Pca2_1 HfO₂ (101) slab in vacuum (8 cation layers), c-axis polarization, 1 HF added to each side of the slab, in-plane cell area 36 Å² by one-shot HSE06 on r2SCAN+rVV10 orbitals and geometries (remark: not checked against measurements; sensitive to the arrangement of H) => change in ionisation energy from the bare film (from the bulk band edge, mean of both faces) 1.13 eV
m-Hf₀.₅Zr₀.₅O₂ (100) slab in vacuum (P21/c, 6 cation layers), 3 H₂O adsorbed on each side of the slab per 27 Å² cell, alternating Hf and Zr cation planes by one-shot HSE06 on r2SCAN+rVV10 orbitals and geometries (remark: not checked against measurements; some molecules are loosely bound and turn easily; sensitive to the arrangement of H) => change in ionisation energy from the bare film (from the bulk band edge, mean of both faces) -1.31 eV
Pca2_1 ZrO₂ (100) slab in vacuum (6 cation layers), c-axis polarization, 1 H₂O added to each side of the slab, in-plane cell area 26 Å² by one-shot HSE06 on r2SCAN+rVV10 orbitals and geometries (remark: not checked against measurements; sensitive to the arrangement of H) => change in ionisation energy from the bare film (from the bulk band edge, mean of both faces) -0.61 eV